Calculations on I on Te's site in zinc-blende CdTe in F-43m (charge +1, atom: Te with 4 Cd at 2.79 to 2.86 Å, 4.7 Å from the defect) with r2SCAN ΔSCF (remark: such values missed their lab check, which had only other elements) yield a core-level Te 3d binding-energy shift (relative to the perfect crystal) of 0.31 eV, an initial-state part of the Te 3d shift (relative to the perfect crystal) of 0.30 eV and a final-state (screening) part of the Te 3d shift (relative to the perfect crystal) of 0.01 eV.

Calculations on a tellurium substitutional adjacent to a tellurium substitutional in diamond cubic Si (charge 0, atom: Te with 3 Si at 2.57 to 2.58 Å, part of the defect) with HSE06 ΔSCF on r2SCAN geometries (remark: such values missed their lab check, which had only other elements; one k-point can split like atoms by about 0.3 eV; less sure, as charge may have moved towards the hole) yield a core-level Te 3d binding-energy shift (relative to Te on Si's site at charge +2) of -1.54 eV.

With HSE06 ΔSCF on r2SCAN geometries, we obtain for a vacant arsenic site adjacent to tellurium incorporated on the arsenic sublattice in CuAu-I ordered In₀.₅Ga₀.₅As (In and Ga in alternate (001) planes (the real alloy is mostly random), charge 0, atom: Te with 2 Ga at 2.70 Å and 2 In at 2.81 to 3.43 Å, part of the defect) (remark: such values missed their lab check, which had only other elements; one k-point can split like atoms by about 0.3 eV) a core-level Te 3d binding-energy shift (relative to Te on As's site at charge +1) of -0.58 eV.